Calculated properties

* OH-terminated a-Ta2O5 with 3.1 HF/nm² adsorbed (rearranged structure), surface unit cell of 1.27 nm²: r²SCAN+rVV10 (remark: from a provisional projection; one patch of a glass that a learned potential made) mean ICOHP per H-O bond, added H with 1 O neighbors -9.20 eV, mean BO(H–O) by ICOBI, added H bonded to 1 O 0.76
* HF-treated bixbyite In2O3(111) (bare before treatment, 10.1 HF/nm² adsorbed), surface unit cell of 1.78 nm²: r²SCAN+rVV10 (remark: a rebuilt layer, which a real surface needn't reach; from a provisional projection) mean ICOHP per H-O bond, added H with 1 O neighbors -9.09 eV, mean BO(H–O) by ICOBI, added H bonded to 1 O 0.74
* OH-terminated a-SiO2 with 0.7 HF/nm² adsorbed (rearranged structure), surface unit cell of 1.45 nm²: r²SCAN+rVV10 (remark: a rebuilt layer, which a real surface needn't reach; from a provisional projection; one patch of a glass that a learned potential made) mean ICOHP per H-O bond, added H with 1 O neighbors -9.27 eV, mean BO(H–O) by ICOBI, added H bonded to 1 O 0.76
* reconstructed fluorinated rutile TiO2(110) surface with terminal and bridging F, after adsorption of 0.9 HF/nm², surface unit cell of 1.15 nm²: r²SCAN+rVV10 (remark: from a provisional projection; sensitive to the slab's thickness) mean ICOHP per H-O bond, added H with 1 O neighbors -9.32 eV, mean BO(H–O) by ICOBI, added H bonded to 1 O 0.75
* initially bare monoclinic HfO2 (-111) surface at a HBr coverage of 0.8 nm⁻², surface unit cell of 1.31 nm²: r²SCAN+rVV10 (remark: from a provisional projection) mean ICOHP per H-O bond, added H with 1 O neighbors -9.16 eV, mean BO(H–O) by ICOBI, added H bonded to 1 O 0.77
* AlN(10-10), with one OH on each top Al and one H on each top N, after adsorbing 8.6 HCl per nm², 0.93 nm² cell: r²SCAN+rVV10 (remark: a rebuilt layer, which a real surface needn't reach; from a provisional projection; the starting surface has a lower form) mean ICOHP per H-O bond, added H with 1 O neighbors -8.10 eV, mean BO(H–O) by ICOBI, added H bonded to 1 O 0.65
* hydroxylated m-ZrO2(-111) (4.5 bridging OH/nm²) after adsorption of 3.0 HF/nm², surface unit cell of 1.33 nm²: r²SCAN+rVV10 (remark: a rebuilt layer, which a real surface needn't reach; from a provisional projection) mean ICOHP per H-O bond, added H with 1 O neighbors -9.04 eV, mean BO(H–O) by ICOBI, added H bonded to 1 O 0.71
* fluorinated wurtzite-type ZnO(10-10) (restructured, F-bearing) after a surface HF uptake of 0.7 molecules/nm², surface unit cell of 1.34 nm²: r²SCAN+rVV10 (remark: a rebuilt layer, which a real surface needn't reach; from a provisional projection) mean ICOHP per H-O bond, added H with 1 O neighbors -9.40 eV, mean BO(H–O) by ICOBI, added H bonded to 1 O 0.80
* hydroxylated rutile SnO2(110), with 4.7 terminal OH and 4.7 bridging OH per nm², after adsorbing 0.8 HF per nm², surface unit cell of 1.29 nm²: r²SCAN+rVV10 (remark: from a provisional projection; sensitive to the slab's thickness) mean ICOHP per H-O bond, added H with 1 O neighbors -9.23 eV, mean BO(H–O) by ICOBI, added H bonded to 1 O 0.81
* OH-terminated a-Al2O3 with 5.4 HCl/nm² adsorbed (rearranged structure), surface unit cell of 1.11 nm²: r²SCAN+rVV10 (remark: a rebuilt layer, which a real surface needn't reach; from a provisional projection; one patch of a glass that a learned potential made) mean ICOHP per H-O bond, added H with 1 O neighbors -8.94 eV, mean BO(H–O) by ICOBI, added H bonded to 1 O 0.72
* MgO(100) slab with 8.5 HF per nm² adsorbed on its originally bare surface, surface unit cell of 1.41 nm²: r²SCAN+rVV10 (remark: a rebuilt layer, which a real surface needn't reach; from a provisional projection) mean ICOHP per H-O bond, added H with 1 O neighbors -9.29 eV, mean BO(H–O) by ICOBI, added H bonded to 1 O 0.78
* HF-adsorbed fluorinated β-Ga2O3(010) (5.8 HF nm⁻², rearranged termination with terminal and bridging F), surface unit cell of 1.37 nm²: r²SCAN+rVV10 (remark: a rebuilt layer, which a real surface needn't reach; from a provisional projection) mean ICOHP per H-O bond, added H with 1 O neighbors -8.91 eV, mean BO(H–O) by ICOBI, added H bonded to 1 O 0.70